First-principles data

When a defect pair of a substitutional zinc impurity at the gallium site and a substitutional manganese impurity at the gallium site (Zn_Ga–Mn_Ga) in wurtzite GaN [P63mc] (charge 0, spin 3/2, about Cs symmetry, nucleus: Ga with 4 N at 1.94 to 1.98 Å, 3.18 Å from the atom with the most spin, mean of 2 alike) is calculated with PBEsol on HSE06 geometries (remark: the isotropic part lacks core polarization), the gallium-69 contact hyperfine constant is 14.2 MHz and the b(⁶⁹Ga) (axial hf term, A∥ = a + 2b) is 0.97 MHz.